DFT results

| Formula | System | Method | Remark | Core-level O 1s binding-energy shift (relative to its element's mean in the defect-free film) [eV] |
|---|---|---|---|---|
| reduced-density amorphous InGaZnO4 (ρ = 4.75 g cm⁻³) | O atom (neighbours Ga at 1.83 Å (which has 4 O), Ga at 1.84 Å (4 O), Zn at 2.03 Å (4 O)), pristine, quenched model 2 | r2SCAN ΔSCF | not checked against measurements; a learned potential made the glass | 0.62 |